Computed values

rhombohedral Ir-Cu compound IrCu6 [R-3m], -0.5% uniaxial strain parallel to [0001] by PBEsol -> density of electronic states g(E) within roughly 0.2 eV on either side of the Fermi level 0.413 states/eV per atom, strain energy 0.342 meV atom⁻¹, uniaxial tensile stress (negative in compression) -1.514 GPa